DFT results

When ZnO:Ge (P6₃mc) with [Ge] = 8.8×10²⁰ cm⁻³ (2.08% of Zn sites) (non-SOC calculation, ordered array of neutral impurities, host at its undoped r2SCAN lattice constants) is calculated with TASK on r2SCAN geometries (remark: not checked against measurements), the Fermi velocity relative to that of the undoped band, corrected for supercell zone folding is 1, the spectral weight of the band crossing EF after unfolding is 91 %, the proportion of the band's wavefunction weight on Ge sites at E = EF is 3.2 % and the percentage contribution of the replaced atom to the undoped band at the Fermi level is 0.9 %. When the reaction Ta-O + HF → Ta-F + H-O of one molecule with one Ta-O bond in Ta2O5 glass (one site chosen for a low-lying TS, d(Ta–O) = 2.06 Å, ∠Ta–O–Ta = 139°, 5 O on the attacked Ta, 2 Ta on the leaving O) is calculated with PBE0-D3(BJ) on r2SCAN+rVV10 geometries (remark: barely checked against measurements; a learned potential made the glass; probably about 0.2 eV too low, to judge by coupled cluster on molecules; the search is unsure in glasses with a metal; the attacked bond doesn't fully break), the ETS (vs. free gas + empty glass) is -0.18 eV. We ran RPBE on rescaled r2SCAN geometries on a freestanding 0.77-nm-thick (100)-oriented thin film of NiSi [Pnma, orthorhombic] (12-atomic-layer slab, Si-terminated on both sides, unrelaxed spacing of 0.87 Å to the subsurface Ni layer, ordered N adlayer of 5.4 atoms/nm² on the top surface) (remark: this method missed its lab check on elements' work functions; partly reconstructed from the ideal cut) and found that its (Φ_top + Φ_bottom)/2 is 4.81 eV. When the gas-phase reaction CH3C(O)OH + SiF(OSiH3)3 → HF + Si(OSiH3)3(OC(O)(CH3)) (second reactant: a molecular model of a fluoride; surface modeled: silica) is calculated with PW6B95-D3(BJ)//ωB97X-D3(BJ) (remark: not checked against measurements), the 298 K activation enthalpy for the singlet channel measured from the separated-reactant asymptote is 49.0 kJ/mol.